First-principles data

Task: estimate the MACE-MPA-0+D3(BJ) (machine-learned potential) result for InGa$_{3}$Al$_{4}$Sb$_{8}$ (R3m).
Answer: stiffness matrix element C44 20.39 GPa, Poisson's ratio (Voigt–Reuss–Hill average) 0.312, calculated Vickers hardness (empirical relation) 3.623 GPa, polycrystalline longitudinal sound velocity 4.209 km s⁻¹, aggregate shear-wave velocity V$_{S}$ 2.202 km s⁻¹ and θ$_{D}$ from the mean sound velocity 237.4 K

Q: What does SevenNet-0 (machine-learned potential) give for MgCd$_{7}$S$_{5}$Se$_{3}$ (P3m1)?
A: The stiffness matrix element C44 is 12.34 GPa, the Poisson's ratio (Voigt–Reuss–Hill average) is 0.366, the polycrystalline longitudinal sound velocity is 3.813 km s⁻¹, the aggregate shear-wave velocity V$_{S}$ is 1.751 km s⁻¹ and the θ$_{D}$ from the mean sound velocity is 195.2 K.

Q: What does PET-OMat-S (machine-learned potential) give for Ag$_{9}$InSn$_{2}$ (P$\bar{6}$m2)?
A: The stiffness matrix element C44 is 10.39 GPa, the Poisson's ratio (Voigt–Reuss–Hill average) is 0.419, the polycrystalline longitudinal sound velocity is 3.077 km s⁻¹, the aggregate shear-wave velocity V$_{S}$ is 1.150 km s⁻¹ and the θ$_{D}$ from the mean sound velocity is 143.6 K.

Task: estimate the PBEsol result for Na$_{3}$CaYS$_{4}$ (P$\bar{4}$3m).
Answer: stiffness matrix element C44 11.55 GPa, Poisson's ratio (Voigt–Reuss–Hill average) 0.373, polycrystalline longitudinal sound velocity 5.071 km s⁻¹, aggregate shear-wave velocity V$_{S}$ 2.282 km s⁻¹ and θ$_{D}$ from the mean sound velocity 256.4 K

Task: estimate the MACE-MPA-0 (machine-learned potential) result for MgNi$_{4}$Ga$_{3}$ (R$\bar{3}$m).
Answer: stiffness matrix element C44 34.34 GPa, Poisson's ratio (Voigt–Reuss–Hill average) 0.362, polycrystalline longitudinal sound velocity 4.982 km s⁻¹, aggregate shear-wave velocity V$_{S}$ 2.314 km s⁻¹ and θ$_{D}$ from the mean sound velocity 332.3 K

Task: estimate the PET-OMAD-S (machine-learned potential) result for Na$_{2}$BeGeP$_{2}$ (P3m1).
Answer: stiffness matrix element C44 21.41 GPa and Poisson's ratio (Voigt–Reuss–Hill average) 0.188

Task: estimate the PET-OMat-S (machine-learned potential) result for Sn5SiN8 (R-3m).
Answer: stiffness matrix element C44 88.37 GPa, Poisson's ratio (Voigt–Reuss–Hill average) 0.244, calculated Vickers hardness (empirical relation) 15.70 GPa, polycrystalline longitudinal sound velocity 6.698 km s⁻¹, aggregate shear-wave velocity V$_{S}$ 3.897 km s⁻¹ and θ$_{D}$ from the mean sound velocity 551.5 K

Task: estimate the SevenNet-l3i5 (machine-learned potential) result for Fe$_{3}$Pt$_{2}$Ni$_{3}$ (P$\bar{4}$m2).
Answer: stiffness matrix element C44 71.43 GPa, Poisson's ratio (Voigt–Reuss–Hill average) 0.371, polycrystalline longitudinal sound velocity 4.467 km s⁻¹, aggregate shear-wave velocity V$_{S}$ 2.024 km s⁻¹ and θ$_{D}$ from the mean sound velocity 294.3 K

Task: estimate the SevenNet-l3i5 (machine-learned potential) result for Ti$_{2}$FeCo (P4/mmm).
Answer: stiffness matrix element C44 35.28 GPa, Poisson's ratio (Voigt–Reuss–Hill average) 0.390, polycrystalline longitudinal sound velocity 5.973 km s⁻¹, aggregate shear-wave velocity V$_{S}$ 2.533 km s⁻¹ and θ$_{D}$ from the mean sound velocity 362.8 K

Task: estimate the MACE-MPA-0 (machine-learned potential) result for Zr5C4 (R-3m).
Answer: stiffness matrix element C44 82.90 GPa, Poisson's ratio (Voigt–Reuss–Hill average) 0.258, polycrystalline longitudinal sound velocity 7.338 km s⁻¹, aggregate shear-wave velocity V$_{S}$ 4.193 km s⁻¹ and θ$_{D}$ from the mean sound velocity 567.6 K

Q: What does EAM (force field) give for NiPd2Fe (P4/mmm)?
A: The stiffness matrix element C44 is 82.20 GPa, the Poisson's ratio (Voigt–Reuss–Hill average) is 0.363, the polycrystalline longitudinal sound velocity is 4.793 km s⁻¹, the aggregate shear-wave velocity V$_{S}$ is 2.220 km s⁻¹ and the θ$_{D}$ from the mean sound velocity is 314.5 K.

Task: estimate the MACE-MPA-0 (machine-learned potential) result for copper aluminium ditelluride (R3m).
Answer: stiffness matrix element C44 14.45 GPa, Poisson's ratio (Voigt–Reuss–Hill average) 0.332, polycrystalline longitudinal sound velocity 3.725 km s⁻¹, aggregate shear-wave velocity V$_{S}$ 1.870 km s⁻¹ and θ$_{D}$ from the mean sound velocity 205.1 K
When CuAlTe2 (chalcopyrite, I-42d) is measured, the Debye temperature is 303 K.